Within RPBE//r²SCAN+rVV10, the reaction H* → H(g) (desorption of a radical) at a surface Al atom on otherwise uncovered (110) surface of AlSb (nothing adsorbed on one neighboring Sb, simulation cell of 1.61 nm²) (remark: not checked against measurements) is found to have a desorption energy of 1.77 eV. An In atom (bonded to 6 O at 2.13 to 2.29 Å) in amorphous In-Ga oxide (In:Ga = 1:1) (defect-free, quenched sample 8) was studied in r2SCAN (remark: such values missed their lab check, which had only other elements; a learned potential made the glass), where its C_Q (e²qQ/h) of ¹¹⁵In equals 148 MHz and its asymmetry ηQ of the quadrupole coupling tensor equals 0.64. Within r2SCAN, an In atom (bonded to 6 O; 3.67 Å from the defect) at an O vacancy holding two H (charge 0; as two H on metals; the missing O was bonded to 4 In; nearest metals In at 2.1 Å, In at 2.2 Å, In at 2.4 Å, In at 2.6 Å and In at 3.8 Å) in amorphous In-Ga-Zn oxide (In:Ga:Zn = 3:1:1) (remark: such values missed their lab check, which had only other elements; a learned potential made the glass; the structure isn't a minimum in HSE06) is found to have a C_Q (e²qQ/h) of ¹¹⁵In of -206 MHz and an asymmetry ηQ of the quadrupole coupling tensor of 0.78. Within r2SCAN, Ba on Hf's site next to Ta on Hf's site in monoclinic HfO2 (space group P21/c) (charge -1) is found to have a Hf Bader charge (one atom, 4.4 Å from the defect center) of 2.64 e and an O Bader charge (one atom, 5.8 Å from the defect center) of -1.28 e. GaAlAs2 in the P-4m2 structure with 3.12% substitution of As by S (6.8×10²⁰ cm⁻³) (ordered alloy phase, periodic dopants in the neutral charge state, undoped r2SCAN lattice vectors, spin-orbit effects omitted) was studied in r2SCAN (remark: the same calculation in HSE06 missed its lab check), where its optical bandgap increase with EF raised rigidly in the undoped host bands to give the same electron count equals 0.374 eV, its optical effective mass of the undoped host in the rigid-band approximation at the same electron concentration equals 0.329 mₑ and its rigid-band unscreened plasma energy of the pristine host at equal electron density equals 1.69 eV. A hydrogen–carbon defect pair (H(i)–C(O)) in HfZrO4 (space group Pc) (on the O sublattice with 1 Hf and 2 Zr neighbours, average bond length 2.11 Å, total magnetization 0 μB for q = +3 and 1 μB for q = +2, in a metastable structure at q = +2) was studied in HSE06 (remark: it has rearranged away from the named sites; one charge is never the lowest (negative U); such values missed their lab check), where its Franck–Condon relaxation energy in charge state +3 after a vertical transition from charge state +2 equals 2.64 eV, its electron–phonon coupling strength (Huang–Rhys factor) in charge state +3, from the geometry of charge state +2 equals 38, its effective mode energy in charge state +3, one-dimensional +3/+2 configuration coordinate equals 69 meV, its Franck–Condon relaxation energy in charge state +2 after a vertical transition from charge state +3 equals 2.29 eV, its electron–phonon coupling strength (Huang–Rhys factor) in charge state +2, from the geometry of charge state +3 equals 50 and its effective mode energy in charge state +2, one-dimensional +3/+2 configuration coordinate equals 43 meV. Within RPBE//r²SCAN+rVV10, the reaction O-H* + (O)2Zr(NEtMe)2* → (O)3Zr(NEtMe)* + HNEtMe (later ligand exchange; following O-H* + Zr(NEtMe)4 → O-Zr(NEtMe)3* + HNEtMe and then O-H* + O-Zr(NEtMe)3* → (O)2Zr(NEtMe)2* + HNEtMe; the grafted Zr is bonded to four O of the surface) on hydroxylated m-ZrO2(-111) (4.5 bridging OH nm⁻²) (A_cell = 1.33 nm²) (remark: not checked against measurements; the initial surface has a lower form) is found to have an energy of reaction to the separated products at the best site found of -0.95 eV. Within r²SCAN+rVV10, the reaction Si-Si + NH3 → Si-NH2 + H-Si of one molecule with one Si-Si bond in amorphous SiOₓ with x = 1.75 (modelled as Si40O70) (at one 2.37 Å bond picked for a low transition state, with the attacked Si bonded to 2 O and 2 Si, and the leaving Si to 3 O and 1 Si at angles of 103°, 112° and 117° to the bond) (remark: the glass is a bond-switching model; other bonds change too) is found to have a zero-point correction to ETS, with the free gas and the empty glass as reference of -0.05 eV and a zero-point contribution to the energy of reaction (referenced to the isolated molecule and pristine glass) of 0.09 eV. Within r2SCAN, an O atom (bonded to 2 Ga and 1 Zn; 3.06 Å from the defect) at an O vacancy with one H 3.5 Å away (charge -1; as H on metal; the missing O was bonded to 2 Ga and 1 Zn; the metals nearest to the vacant site are Ga at 1.3 Å, Ga at 1.8 Å, Zn at 2.1 Å, Ga at 3.2 Å and Ga at 3.5 Å) in amorphous GaZnO_x (Ga/Zn = 2/1) (remark: such values missed their lab check; a learned potential made the glass; metals trap two of the electrons) is found to have a ¹⁷O C_Q of 5.51 MHz and an asymmetry ηQ of the quadrupole coupling tensor of 0.36. Within BEEF-vdW on rev-vdW-DF2 geometries, an ordered monolayer of the phosphonic acid C6H6F9O3P (R-PO(OH)2 → RPO3H* + ½ H2, R = 1H,1H,2H,2H-perfluorohexyl) on clean Al(111) single-crystal surface (remark: not checked against measurements; a thicker slab binds a little more weakly; a small difference, which magnifies errors) is found to have a reaction energy per additional molecule as coverage goes from 2.42 to 2.90 nm⁻² (negative if favourable) of -2.3 eV and a reaction energy per additional molecule as coverage goes from 2.90 to 3.63 nm⁻² (negative if favourable) of -3.3 eV. Sr- and Nb-codoped o-ZrO2 (Pca2₁), Sr at 3.12% and Nb at 6.25% of the cation sublattice (zero pressure, one Zr29Nb2SrO64 SQS) was studied in r²SCAN+rVV10, where its effective coordination number around O equals 3.3 and its average length of bonds to O equals 2.138 Å. A C atom (in C6H19N3Sb; bonded to 3 H and N; C-N 1.45 Å; one of 4 alike) of reacted Sb(NMe2)3 (turned into C6H19N3Sb (with H from the slab, on O)) on α-cristobalite SiO2(101) with 4.9 Q³ silanols/nm² (surface coverage 0.61 nm⁻²) was studied in r²SCAN ΔSCF on r²SCAN+rVV10 geometries (remark: not checked against measurements; other products may be lower; less sure, as electrons probably drifted into a level that the hole pulls down), where its core-level C 1s binding-energy shift (relative to C bonded to 3 H and N in gaseous Sb(NMe2)3) equals 0.38 eV. Within HSE06, Mg_Hf in a stack of (010)-oriented m-HfO2 between (110)-oriented Mo electrodes (at interface 1, 2.8 Å away from the last atomic plane of the electrode, bonded to 1×Mo and 5×O, 9.4×10¹³ cm⁻²) (remark: one site in one model; includes another atom's leaving its site; another form of the defect shifts it differently; only its sign was checked against measurements) is found to have a ΔΦB,n (> 0 when the effective work function increases) of 0.04 eV. Within r2SCAN, an O atom (bonded to 4 In; 2.78 Å from the defect) at an O vacancy holding one H (charge +1; as H on metal; the missing O was bonded to 3 In and 1 Zn; nearest metals In at 2.1 Å, In at 2.2 Å, In at 2.6 Å, Zn at 3.3 Å and In at 3.4 Å) in amorphous In-Zn oxide (In:Zn = 5:1) (remark: not checked against measurements; a learned potential made the glass; without the cell's charged background, about 0.2 eV higher per unit of positive charge; with the core hole its sign may differ) is found to have an initial-state contribution to the O 1s binding energy shift from the average over O atoms in the defect-free film of 0.07 eV and an initial-state O 1s core-level shift (CLS) from the same atom's binding energy in the pristine structure of 0.12 eV. the gas-phase ion-pair formation e⁻ + Mg(OH)(acac) → Mg(OH)⁺ + acac⁻ + e⁻ (acac: acetylacetonato) was studied in CCSD(T)//ωB97X-D3(BJ) (remark: not checked against measurements), where its thermochemical threshold at 0 K equals 9.85 eV. an extra Co atom in amorphous ZrSiO4 (charge 0, mean over cells) was studied in r²SCAN+rVV10 on r²SCAN geometries (remark: not checked against measurements; a learned potential made the glass; charge or spin leaves the guest in some cells), where its barrier to diffuse 10 Å from its lowest-energy site equals 1.57 eV. An In atom (bonded to 5 O; to 6 O without the defect; 2.56 Å from the defect) at an O vacancy holding one H (charge -1; as H on metal; the missing O was bonded to 2 In and 1 Zn; nearest metals In at 1.7 Å, Zn at 1.8 Å, In at 2.6 Å, Zn at 2.8 Å and In at 3.0 Å) in amorphous InZnO_x (In/Zn = 1/5) was studied in LAK on r²SCAN geometries (remark: such values missed their lab check, which had only other elements; a learned potential made the glass; it may ionize in a larger cell; metals trap two of the electrons, and in HSE06 such forms are almost never as stable as charge +1), where its C_Q (e²qQ/h) of ¹¹⁵In equals 248 MHz. Within PBEsol, the band of the symmetric C-H stretch of CH3 bonded to N (6 modes per cell) at the reacting site after the step C-H* + Hf(NMe2)4 → C-Hf(NMe2)3* + HNMe2 on diamond(111), with one H on each top C atom (0.9 nm² cell) (remark: the product may have lower forms) is found to have an average length of the stretching bonds of 1.113 Å. H_i point defect near the interface of a-Al2O3 on a-InGaZnO4 (depth of 5.2 Å in amorphous Al2O3 from interface 2, 1 O neighbor(s) in charge state +1, 1 Al neighbor(s) in charge state -1) was studied in HSE06 (remark: one site in one model; one charge is only metastable; its depth differs with its charge; this method missed its lab check), where its defect level (+1/-1) above EV of a-InGaZnO4 equals 3.74 eV and its EC − Et (+1/-1, a-InGaZnO4) equals -1.12 eV. Within RPBE//rev-vdW-DF2, the bond scission of adsorbed RhH(CO)4 that gives Rh(CO)4* and H* on rhodium (111) (remark: this method puts whole depositions too far uphill; a bond is so stretched that an adsorbate may be little more than its pieces; a ligand is bound by another atom than usual) is found to have a reaction energy for separately adsorbed reactants and products of -0.82 eV. Ca solute at the Σ5(210)[001] STGB in bcc Mo (one impurity atom per 0.89 nm²) was studied in r2SCAN (remark: not checked against measurements), where its free-surface segregation energy, ΔE_seg^FS, relative to substitutional solute in bulk Mo, with the solute where cleavage leaves it (negative = segregation favored) equals -3.54 eV. Within DD-RSH-CAM, tantalum in an interstitial position (Ta(i)) in InAl3P4 (space group P-43m) (chemically ordered alloy) (remark: a lower state may be missing; a charge may not be stable; this method missed its lab check) is found to have a most positive stable charge of 4 e. Within r2SCAN, sulfur substituting for oxygen (S(O)) in C-type La2O3 is found to have a d_min(S–La), q = -1 of 2.67 Å and a distance of the S atom from the lattice site, charge -1 of 0.49 Å. Within r2SCAN, a fluorine–iron defect pair (F(i)–Fe(Ga)) in GaN (total spin moment of 3 μB in the +1 charge state and 4 μB in the 0 charge state, with a metastable structure in the 0 charge state) (remark: the same atoms are lower as another defect; may be a broken-symmetry spin state; the pair isn't bound at some charges; such barriers missed their lab check, and real ones can be far lower) is found to have a classical electron capture barrier at charge +1 from the configuration coordinate diagram of 1.01 eV. Within ωB97M-V/SMD//B3LYP-D4, the first transition state in the aqueous cleavage of the Si-Si bond of SiH2(NH2)-SiH3 (a cluster model of silicon-rich nitride) by water (3 further explicit waters, in pure water, associative path; at this point: Si-O forms and 4 H transfers) is found to have a Wiberg index of the scissile Si–Si bond to the leaving group of 0.99, an IAO-derived charge of the silicon center of 0.74 e, an intrinsic atomic orbital (IAO) charge of the departing silicon of 0.37 e and a bond order (Wiberg) of the nascent Si–O bond of 0.23. Within DD-PBE0 on HSE06 geometries, C on B's site next to a vacancy of B in h-BN (space group P63/mmc) (at the measured lattice, charge -1, spin 1/2, about Cs symmetry, nucleus: N with 2 B at 1.39 Å, with the most spin) is found to have an a_iso(¹⁴N) of 107 MHz, a dipolar hyperfine coupling T of ¹⁴N (A∥ = A_iso + 2T) of 22.8 MHz, an e²Qq/h (¹⁴N) of -0.80 MHz and a spin density integrated over the atom's Voronoi cell of 0.460 electrons. Lead substituting for indium (Pb(In)) in InAs (charge state +1, free-carrier scattering neglected) was studied in PBEsol (partly with r²SCAN force constants) + T-matrix and Boltzmann transport (remark: the same calculation in r2SCAN missed its lab check on dopants that give free carriers; the defect's scattering is probably a little low; the host's gap nearly or wholly closes in this functional), where its lattice heat conductivity for 1 × 10¹⁷ defects per cubic centimetre at 300 K equals 20.8 W m⁻¹ K⁻¹, its lattice thermal conductivity (LTC) with 1 × 10^18 defects/cm^3 at T = 300 K equals 20.7 W m⁻¹ K⁻¹, its phonon contribution to the thermal conductivity at 300 K with 1 × 10¹⁹ defects per cm³ equals 19.7 W m⁻¹ K⁻¹, its κ_latt(300 K) at a defect concentration of 1×10²⁰ cm⁻³ equals 15.0 W m⁻¹ K⁻¹ and its lattice thermal conductivity (LTC) with 1 × 10^21 defects/cm^3 at T = 300 K equals 7.79 W m⁻¹ K⁻¹. Within r²SCAN ΔSCF on HSE06 geometries, a Zn atom (bonded to 3 O at 1.84 to 2.02 Å; 3.5 Å from the defect's centre; 0.3 Å into the amorphous In3GaZn2O8 from the interface) at an In vacancy with added 2 H (charge -1; 2.0 Å into the amorphous In3GaZn2O8 from the interface) in a stack of a-Al2O3/a-In3GaZn2O8 stack (remark: atoms' shifts narrowly missed their lab check; one small model of the interface) is found to have a Zn 2p chemical shift from the average binding energy in the bulk-like region of the amorphous In3GaZn2O8 in the absence of the defect of 0.14 eV. Within r2SCAN, scandium diffusion via vacancies in ZrN (space group Fm-3m) (Zr-site substitutional–vacancy pair, vacancy also on the Zr site) (remark: not checked against measurements; activation energies built on it missed their lab check) is found to have a barrier to long-range 3D migration of 4.43 eV and an energy of the highest solute–vacancy exchange transition state above the lowest-energy solute–vacancy pair of 3.80 eV. an adatom of tungsten on the C11b-phase WSi2(103) surface terminated by both Si and W atoms (surface reconstruction not considered) was studied in PBEsol + transition-state theory with r²SCAN vibrations (remark: the same calculation in r2SCAN missed its lab check on pure metals' adatoms; its lowest form is W on Si's site plus Si adatom; this ideal face wouldn't be stable in equilibrium), where its log10 of the surface-defect hopping diffusivity in cm²/s at 300 °C, parallel to [010] equals -6.9. Mo5Si3 (space group I4/mcm) (W5Si3-type structure, in shear on (110) along [1-11], other stresses relaxed) was studied in r2SCAN, where its τ_true at shear strain γ = 21% equals 18.8 GPa, its τ_true at shear strain γ = 24.5% equals 19.4 GPa and its τ_true at shear strain γ = 26.2% equals 19.0 GPa. Within rev-vdW-DF2 on r²SCAN+rVV10 geometries, the reaction Ge-Se + H2S → Ge-SH + H-Se of one molecule with one Ge-Se bond in GeSe2 in non-crystalline form (single site chosen for a low-energy product: bond length 2.38 Å, Ge under attack with 4 Se neighbors, departing Se with 2 Ge neighbors and a bond angle of 81°) (remark: not checked against measurements; a learned potential made the glass) is found to have a pre-reactive complex energy relative to the separated reactants (free molecule and empty glass) of -0.42 eV.